Calculated properties

compound  case  functional  remark  result
one CO molecule on free-standing graphene with a six-atom hole (one ring)  -  r2SCAN+rVV10  r2SCAN+rVV10 missed its lab check on the few such cases measured; one such state, which may not be the lowest  E(dissociated, chemisorbed) − E(free gas + sheet) -4.29 eV
aqueous-phase oxidation of SiF3-Ge(GeH3)3 (a model cluster for SiGe) with H2O2 at the Si-Ge bond  stepwise oxidation mechanism, 3 additional explicit waters, etchant concentration 1 mol/L  LC-ωPBE-D3(BJ)/SMD//B3LYP-D4  this method missed its lab check; the change with temperature is unreliable; ωB97M-V's barriers for Ge and SiGe are far above those from measured etch rates  log10(k_Eyring/s⁻¹) per bond at 80 °C with 1 mol/L etchant -1.7
beta-silicon nitride  (Si_{N}–O_{N}) defect complex, charge -1, spin 1/2, on the N site with 3 Si at a mean 1.74 Å and the N site with 3 Si at a mean 1.74 Å, about C1 symmetry, nucleus: Si with 3 N at 1.75 to 1.78 Å, with the most spin  DD-PBE0 on HSE06 geometries  the isotropic part lacks core polarization  isotropic hyperfine constant a(²⁹Si) -1062 MHz; ²⁹Si dipolar hyperfine coupling T (A∥ = a_iso + 2T) -48.5 MHz
Al_Si at the NiSi2(111)/3C-SiC(111) coincidence interface with Si termination on both sides  solute coverage 1 atom per 1.13 nm², 9:13 coincidence cell, 13.9° rotation, SiC strained 2.9% and 2.9%  RPBE  not checked against measurements; an idealized interface, with no sites tried inside the SiC  solute segregation energy to the energetically preferred site from a substitutional site in bulk NiSi2 (negative if bound) 0.08 eV
amorphous indium zinc oxide with an atomic In:Zn ratio of 1:3  O atom (bonded to 1 In and 2 Zn; to 1 In and 3 Zn without the defect; 2.88 Å from the defect) at an O vacancy (charge +2; the missing O was bonded to 1 In and 3 Zn; nearest metals Zn at 2.2 Å, Zn at 2.2 Å, In at 2.6 Å, Zn at 2.6 Å and Zn at 3.5 Å)  HSE06 on r2SCAN geometries  such values missed their lab check; a learned potential made the glass; the sign means little, as η is near 1  ¹⁷O quadrupolar coupling constant C_Q -4.12 MHz
the reaction Si3H8* → SiH3SiH2* + SiH3* on Si-terminated NbSi2(10-12) precovered with 9.1 Cl per nm²  1.53 nm² cell  rev-vdW-DF2  this method missed its lab check on clean surfaces' barriers; the layer has a lower arrangement that the search missed; the surface itself rearranges; the layer rearranges into a higher form than its reference, and a lower one may exist; the search may have missed a lower arrangement of the layer; may include a further rebuilding of the surface; getting through the layer probably has a higher barrier; only an estimate, as no saddle converged; it binds differently on the clean surface; the clean surface's value is doubtful  change in transition-state energy from the clean surface, with both energies relative to the gas 2.56 eV
atomic O adsorbed on Si-terminated tetragonal WSi2(112) precovered with 9.6 CO per nm²  surface cell area 1.24 nm²  rev-vdW-DF2  the surface itself rearranges; the layer rearranges into a lower form than its reference; an adsorbed state may be short-lived; the layer has a lower arrangement that the search missed; the search may have missed a lower arrangement of the layer; may include a further rebuilding of the surface; the layer is metastable  smallest bond length between O of the adsorbate and Si of the surface 1.67 Å
lone Zn adatom at a step of Cu(100) whose edge runs along a close-packed row  -  transition-state theory on PBEsol with r2SCAN+rVV10's prefactor  the same calculation in r2SCAN+rVV10 missed its lab check on barriers  hopping rate per path along the step edge, at its foot, at 25 °C 2.7e+07 s⁻¹; hopping rate per path along the step edge, at its foot, at 100 °C 2.9e+08 s⁻¹; hopping rate per path along the step edge, at its foot, at 250 °C 4.3e+09 s⁻¹; hopping rate per path along the step edge, at its foot, at 400 °C 1.9e+10 s⁻¹
Ti54Si36O10 (amorphous)  from a melt-quench simulation  r2SCAN on PBEsol geometries  a learned potential made the glass  DOS at E_F 0.63 states/(eV atom)
orthorhombic Hf0.5Zr0.5O2 between W(001) electrodes with 6.0 more O per nm²  added F atom (bonded to 2 Zr at 2.09 to 2.10 Å with an angle of 142°; 2.5 Å into the orthorhombic Hf0.5Zr0.5O2 from the electrode's outer plane that the polarization points towards) at interstitial F (2.5 Å into the orthorhombic Hf0.5Zr0.5O2 from the electrode's outer plane that the polarization points towards) in a stack  LAK ΔSCF on r2SCAN geometries  atoms' shifts narrowly missed their lab check; one small model of the interface; the stack has a lower, rebuilt form; includes a wider rearrangement of the stack; the oxide's binding energies are probably too high  Fermi-level-referenced F 1s binding energy (calibrated with one measured line) 685.41 eV
amorphous oxide with a metal composition of In:Ga:Zn = 3:1:1  In atom (bonded to 6 O at 2.09 to 2.50 Å), pristine, quenched model 8  DFT (r2SCAN)  such values missed their lab check, which had only other elements; a learned potential made the glass  ¹¹⁵In quadrupolar coupling constant C_Q -239 MHz; electric field gradient asymmetry parameter 0.77
the reaction Al(C2H5)2(dmap)* → Al(C2H5)2* + dmap* on Al-terminated NiAl(100)  dmap: 1-dimethylamino-2-propoxide  r2SCAN+rVV10//rev-vdW-DF2  this method puts whole depositions too far uphill  ΔE of reaction with adsorbates at infinite separation -0.23 eV
conversion of MoI4* and H* into MoI3* and HI* over the silicon-terminated (10-11) facet of hexagonal MoSi2  -  RPBE//rev-vdW-DF2  the surface itself rearranges; the path's real top is probably higher; only an estimate, as no saddle converged; further bonds break past the saddle; the top lies below the separated reactants or products  E_a relative to separately adsorbed reactants 0.78 eV
wurtzite gallium(III) nitride  (Zn_{Ga}–F_{N}) defect complex, charge 0, spin 1/2, about C1 symmetry, nucleus: Ga with 4 N at 1.94 to 1.95 Å, 3.15 Å from the atom with the most spin  hybrid DFT (HSE06)  this charge is never the stable one; the isotropic part lacks core polarization  Fermi contact term for ⁶⁹Ga 70.5 MHz; axial hyperfine coupling constant b of ⁶⁹Ga (with A∥ = a + 2b) 3.05 MHz
zircon (ZrSiO4)  (V_{O}–F_{O}) defect complex, defect charge of -1  DFT (r2SCAN)  such values missed their lab check  average change in oxygen 1s binding energy from its perfect-crystal value for 2 atoms 4.1 Å from the defect center (initial-state approximation) -0.41 eV; ΔE_B(O 1s) w.r.t. perfect bulk (initial-state approx., 1 atom, 5.3 Å from defect center) -0.84 eV; ΔE_B(O 1s) w.r.t. perfect bulk (initial-state approx., 1 atom, 5.4 Å from defect center) -0.60 eV; ΔE_B(O 1s) w.r.t. perfect bulk (initial-state approx., 1 atom, 5.9 Å from defect center) -0.41 eV
amorphous gallium zinc oxide with an atomic Ga:Zn ratio of 1:5  O atom (bonded to 4 Zn at 1.91 to 1.99 Å), pristine, quenched model 5  HSE06 on r2SCAN geometries  such values missed their lab check; a learned potential made the glass  ¹⁷O quadrupolar coupling constant C_Q -2.62 MHz
dimerized Si(100)-(2×1) slab with one Si–OH and one Si–H bond per dimer (all Si–OH on the same side of the row)  band of the torsion of OH bonded to Si (one mode per cell) at the reacting site before the step O-H* + O-MoO2Cl* → (O)2MoO2* + HCl (earlier: MoO2Cl2 binds at O-H and loses Cl as HCl), cell area 1.2 nm²  DFT (PBEsol)  another conformer than in r2SCAN+rVV10  harmonic frequency 648 cm^-1
amorphous Ga-Zn oxide (Ga:Zn = 1:1)  O atom (bonded to 1 Ga and 3 Zn; 2.97 Å from the defect) at an O vacancy holding two H (charge +2; as one H on metal and a hydroxyl; the missing O was bonded to 2 Ga and 1 Zn; nearest metals Ga at 1.8 Å, Zn at 2.2 Å, Ga at 2.9 Å, Zn at 3.1 Å and Ga at 3.2 Å)  HSE06 on r2SCAN geometries  such values missed their lab check; a learned potential made the glass; the sign means little, as η is near 1  ¹⁷O quadrupolar coupling constant C_Q 2.84 MHz
aqueous equilibrium [Sr(C2H6O7P2)(H2O)5] + 2 H2O ⇌ [Sr(C2H5O7P2)(H2O)7]⁻ + H⁺  ligand, in any protonation state: 1-hydroxyethane-1,1-diphosphonate  ωB97M-V/C-PCM//B3LYP-D4 with no outer waters and a literature proton hydration energy  the same calculation in ωB97M-V/SMD missed its lab check  negative base-10 logarithm of the acid dissociation constant at 25 °C 11.3
decomposition of surface-bound Mo(CH2CHCH2)4 to surface-bound Mo(CH2CHCH2)3(CH2CHCH) and H on Mo(110) already carrying 11.4 H adatoms per nm²  surface cell area 1.75 nm²  harmonic transition-state theory on RPBE//rev-vdW-DF2  may be too fast, as any rise to the separated fragments isn't counted; the reactant is unbound in this method, so this means little  200 °C forward rate constant, log10(k/s⁻¹) 8.2; 300 °C forward rate constant, log10(k/s⁻¹) 8.9; 400 °C forward rate constant, log10(k/s⁻¹) 9.4
α-cristobalite SiO2(101) with 4.9 single silanols per nm²  band of the Ge-O stretch of OH bonded to Ge (one mode per cell) at the reacting site before the step Ge-O-H* + Hf(NMe2)4 → Ge-O-Hf(NMe2)3* + HNMe2 (earlier: GeCl4 binds at O-H and loses Cl as HCl, then H2O replaces the grafted group's Cl with OH, releasing HCl (three times)), 1.6 nm² cell  rev-vdW-DF2  not checked against measurements  infrared intensity per cell for polarization perpendicular to the surface 1.0 km/mol
amorphous Ga-Zn oxide (Ga:Zn = 1:2)  Zn atom (bonded to 4 O; 2.37 Å from the defect) at an O vacancy (charge 0; the missing O was bonded to 1 Ga and 3 Zn; nearest metals Ga at 1.4 Å, Zn at 2.0 Å, Zn at 2.4 Å, Zn at 2.5 Å and Ga at 3.4 Å)  LAK on r2SCAN geometries  such values missed their lab check; a learned potential made the glass; includes a lasting rearrangement of the glass  electric quadrupole interaction constant C_Q(⁶⁷Zn) 24.3 MHz
amorphous gallium zinc oxide with an atomic Ga:Zn ratio of 5:1  Ga atom (bonded to 4 O; 2.26 Å from the defect) at interstitial H (charge -1; as a hydroxyl; nearest metals Ga at 2.3 Å, Ga at 2.5 Å, Ga at 2.6 Å, Zn at 2.7 Å and Ga at 2.9 Å)  HSE06 on r2SCAN geometries  such values missed their lab check; a learned potential made the glass; metals trap two of the electrons  ⁷¹Ga quadrupolar coupling constant C_Q 10.3 MHz
amorphous indium zinc oxide with an atomic In:Zn ratio of 2:1  O atom (of a hydroxyl; neighbours In at 2.19 Å (which has 5 O), In at 2.28 Å (6 O), In at 2.32 Å (5 O); H at 0.978 Å; 0.98 Å from the defect) at interstitial H (charge -1; as a hydroxyl; nearest metals In at 2.4 Å, In at 2.7 Å, In at 2.7 Å, In at 3.3 Å and In at 3.4 Å)  DFT (r2SCAN)  such values missed their lab check; a learned potential made the glass; it may ionize in a larger cell; metals trap two of the electrons, and in HSE06 such forms are almost never as stable as charge +1  ¹⁷O quadrupolar coupling constant C_Q -5.57 MHz; electric field gradient asymmetry parameter 0.55